compound	system	theory	remark	result
amorphous HfO$_2$ surface with an OH density of 6.7 nm⁻² and chemisorbed O-MoH(C$_5$H$_5$)$_2$* formed when MoCp2H2 reacts at O-H* and releases H$_2$	H2 adsorbed, in-plane cell area 1.19 nm²	transition-state theory on r2SCAN+rVV10	not checked against measurements; one patch of a glass that a learned potential made; the reference surface relaxed to a lower form	log10 of the rate constant of molecular desorption in s⁻¹ (450 °C) 13.1
clean copper (111) surface	reaction Hf(NMe2)4 → Hf(NMe2)3* + NMe2* (Hf(NMe2)4 = tetrakis(dimethylamido)hafnium) at a full inhibitor layer of octylphosphonic acid (bound by OctPO3H2 → PC8H18O3* + ½ H2; 5.4 per nm²), less one molecule per cell,, in-plane cell area 1.48 nm²	optB88-vdW//r2SCAN+rVV10	not checked against measurements; a surface atom is drawn up, over an unknown barrier; from a constrained structure, not a true saddle; its electronic state is in doubt; the inhibitors move aside, over an unknown barrier; the reference layer relaxed to a lower form	transition-state energy (relative to the separated reactants) 3.93 eV; activation barrier (from the adsorbed state) 4.64 eV
TiN(100) (clean surface)	reaction RuO4 → RuO3* + O* at a full inhibitor layer of iodoethane (bound by EtI → C2H5* + I*; 1.7 per nm²), less one molecule per cell,, in-plane cell area 1.78 nm²	optB88-vdW//r2SCAN+rVV10	not checked against measurements; its electronic state is in doubt; other bonds change too	reaction energy (from the separated reactants to the adsorbed products) -7.22 eV
non-crystalline SiO$_2$ with 4.1 surface OH groups per square nanometer	MoO2Cl2 adsorbed on a full inhibitor layer of phenylphosphonic acid (bound by PhPO3H2 + OH* → PC6H6O3* + H2O; 3.4 per nm²), less one molecule per cell,, A = 1.45 nm², P = 10 Pa	transition-state theory on r2SCAN+rVV10	not checked against measurements; one patch of a glass that a learned potential made; the slab has a lower form; with estimated vibrations	log10 of the equilibrium fractional coverage by the intact molecule, ignoring reactions (400 °C) -3.8
clean tungsten (110) surface	reaction Zr(NMe2)4 → C8H23N4Zr* + H* (by C-H scission; Zr(NMe2)4 = tetrakis(dimethylamido)zirconium) at a full inhibitor layer of aniline (bound by aniline → C6H6N* + ½ H2; 2.7 per nm²), less one molecule per cell,, in-plane cell area 1.48 nm²	r2SCAN+rVV10	not checked against measurements	transition-state energy (relative to the separated reactants) -0.41 eV; shift of the transition-state energy by the inhibitor (inhibited less uninhibited surface, each at its best site) 3.37 eV; reaction energy (from the separated reactants to the adsorbed products) -1.72 eV